Calculated properties

Fe₆Pd₅Pt in Immm / r2SCAN with spin–orbit coupling / Pt orbital moment for magnetization along the b axis 0.110 μB / orbital magnetic moment of platinum with spins along c 0.103 μB
Ag₃InAl₂Se₆ in I-4 / HSE06 with spin–orbit coupling / undoped conductivity σ along lattice vector a divided by scattering time τ at 900 K 0.00011 ×10¹⁸ per Ω m s / intrinsic σ/τ along c at 900 K 0.00011 ×10¹⁸ per Ω m s
Mn₃WO₆ in R3 / r²SCAN / Curie–Weiss temperature -311 K
Fr3IrF6 in C2/m, 193Ir Mössbauer spectrum / r²SCAN / Ir quadrupole splitting -0.11 mm/s / EFG V_zz (Ir) -0.70 ×10²¹ V/m² / asymmetry parameter η of the Ir EFG tensor 0.31
CaZnSn in P63mc, neutral Sn vacancy, Sn-rich / r²SCAN (remark: ends as Zn on Sn's site, 3.1 Å from a vacancy of Zn) / defect formation energy 1.71 eV
Sr₂Au₃Zn₆ in P-62m, 197Au Mössbauer resonance / r²SCAN / Au quadrupole splitting -2.40 mm/s / EFG V_zz (Au) -19.9 ×10²¹ V/m² / asymmetry parameter η of the Au EFG tensor 0.93
Au2InSn in Pmmn, 197Au Mössbauer spectrum / r²SCAN / Au quadrupole splitting -1.57 mm/s / EFG V_zz (Au) -14.8 ×10²¹ V/m² / asymmetry parameter η of the Au EFG tensor 0.11
cinnabar HgTe, mobile electrons / HSE06 with spin–orbit coupling / max. power factor/τ (T = 900 K) 68 ×10¹⁰ W/(m K² s)